Si11C in Cm, +4.5% [010]/[001] shear strain by DFT (r2SCAN) => mean density of states in a window of roughly ±0.4 eV centred on E_F 0.061 states/eV per atom, elastic strain energy 7.586 meV/atom, shear stress component 2.957 GPa
cobalt(II,III) sulfide (Co3S4) in Fd-3m by DFT (PBE) => mean density of states in a window of roughly ±0.4 eV centred on E_F 0.610 states/eV per atom
Na9Ga4 in Cmcm, at 3 GPa by DFT (r2SCAN) (remark: doubtful) => mean density of states in a window of roughly ±0.4 eV centred on E_F 0.348 states/eV per atom
Hf3W3C5 (hafnium tungsten carbide) in Cm, biaxially strained by +1% in the (001) plane by r²SCAN+SOC => mean density of states in a window of roughly ±0.4 eV centred on E_F 0.354 states/eV per atom
CuGaSi (copper gallium silicide) in P4_2/mmc by DFT (PBE) (remark: doubtful) => mean density of states in a window of roughly ±0.4 eV centred on E_F 0.319 states/eV per atom
Ta2NbN3 in P-6m2 by DFT (PBEsol) => mean density of states in a window of roughly ±0.4 eV centred on E_F 0.085 states/eV per atom, relative energy vs. the Imm2 ordering with 50% heteroatomic pairs 0.419 meV/atom
Fe-Sn compound Fe13Sn3 in Pm-3m, under 10 GPa pressure by DFT (PBE) => mean density of states in a window of roughly ±0.4 eV centred on E_F 0.888 states/eV per atom, degree of spin polarisation around E_F -16.04 %, max. atomic spin moment m_s 2.556 μB
HfNb3O8 (hafnium niobium oxide) in Cmmm, uniaxially strained by +1.6% along [100] by DFT (PBEsol) => mean density of states in a window of roughly ±0.4 eV centred on E_F 0.521 states/eV per atom, elastic strain energy 3.150 meV/atom, stress along the uniaxial loading direction (positive for tension) 5.756 GPa
ordered VMoSe1.5Te2.5 in P3m1 by rev-vdW-DF2 => mean density of states in a window of roughly ±0.4 eV centred on E_F 0.418 states/eV per atom, degree of spin polarisation around E_F -19.90 %, max. atomic spin moment m_s 0.828 μB
ordered Mg0.5Hg0.5Te in Imma by DFT (PBEsol) => mean density of states in a window of roughly ±0.4 eV centred on E_F 0.379 states/eV per atom, total energy with respect to the P4/mmm-ordered phase 28.01 meV/atom
Ba3ZrTi2Se9 (barium zirconium titanium selenide) in P4mm by DFT (r2SCAN) => mean density of states in a window of roughly ±0.4 eV centred on E_F 0.185 states/eV per atom
WTiRh3Al7 in P312 by DFT (PBE) => mean density of states in a window of roughly ±0.4 eV centred on E_F 0.726 states/eV per atom
HfZrVN3 (hafnium zirconium vanadium nitride) in P-3m1, ordered, space group P-3m1, 0% unlike pairs by DFT (PBEsol) => mean density of states in a window of roughly ±0.4 eV centred on E_F 0.528 states/eV per atom
Zr4Hf4C3N5 in Cm by DFT (PBEsol) => mean density of states in a window of roughly ±0.4 eV centred on E_F 0.261 states/eV per atom
AlB5Sb6 in P-6m2 by r²SCAN+D4 (remark: doubtful) => mean density of states in a window of roughly ±0.4 eV centred on E_F 0.285 states/eV per atom
Ti2CoNiSi2 (titanium cobalt nickel silicide) in Amm2, +3% equibiaxial strain in (010), other strain components zero by DFT (PBEsol) => mean density of states in a window of roughly ±0.4 eV centred on E_F 0.769 states/eV per atom, elastic strain energy 30.15 meV/atom, avg. in-plane stress (+ = tension) 11.76 GPa